First-principles data

the orthorhombic Ru2Si(001)/cubic strontium titanate (110) interface was studied in r²SCAN+rVV10 (remark: this method failed a lab check: work of separation), where its work of separation equals 1.79 J/m^2.

Within r²SCAN+rVV10, Pnnm Pd2B(101) on P6/mmm SrAg5(0001) is found to have a work of separation of 2.52 J/m^2, a closest atomic contact across the interface of 2.53 Å and a contact potential difference V_CPD of 1.45 eV.

P63/mmc Be(10-11) on I41/amd TaBO4(100) was studied in r²SCAN+rVV10 (remark: this method failed a lab check: work of separation), where its work of separation equals 1.44 J/m^2.

the orthorhombic Zr3AlN(001)/orthorhombic Ge2ON2(100) interface was studied in r²SCAN+rVV10 (remark: this method failed a lab check: work of separation), where its work of separation equals 3.97 J/m^2.

Within r²SCAN+rVV10, the cubic magnesium ditelluride (110)/cubic gallium arsenide (110) interface is found to have a work of separation of 0.72 J/m^2, a closest atomic contact across the interface of 2.68 Å and an interfacial dipole shift of -0.12 eV.

the body-centered cubic silver phosphate (110)/cubic boron arsenide (110) interface was studied in r²SCAN+rVV10, where its work of separation equals 1.45 J/m^2, its closest atomic contact across the interface equals 1.43 Å and its interfacial dipole shift equals -0.64 eV.

Within r²SCAN+rVV10, I4/mmm HfH2(101) on R-3m YOF(0001) (remark: this method failed a lab check: work of separation) is found to have a work of separation of 0.48 J/m^2.

Within r²SCAN+rVV10, Fm-3m Rh2P(100) on Pm-3m Ni3Ge(100) is found to have a work of separation of 4.81 J/m^2, a closest atomic contact across the interface of 2.47 Å and a contact potential difference V_CPD of -0.33 eV.

the copper(001)/yttrium orthosilicate (−111) (X2 oxyorthosilicate structure) interface was studied in r²SCAN+rVV10 (remark: this method failed a lab check: a work of adhesion's change between two substrates), where its work of separation equals 1.06 J/m^2, its work of adhesion (lesser of the work of separation and twice the metal surface energy) equals 1.06 J/m^2 and its Young's contact angle equals 119 degrees.

the hexagonal CaTa4O11(10-12)/orthorhombic OsAs2(001) interface was studied in r²SCAN+rVV10, where its work of separation equals 1.31 J/m^2, its closest atomic contact across the interface equals 1.85 Å and its interfacial dipole shift equals -0.45 eV.

Within r²SCAN+rVV10, Pm-3m SrTiO3(100) on I-42m Cu2ZnGeSe4(001) is found to have a work of separation of 0.92 J/m^2, a closest atomic contact across the interface of 1.91 Å and an interfacial dipole shift of 0.04 eV.

the pyrite cobalt disulfide (100)/tetragonal Sr2ZnN2(001) interface was studied in r²SCAN+rVV10 (remark: this method failed a lab check: work of separation), where its work of separation equals 0.77 J/m^2.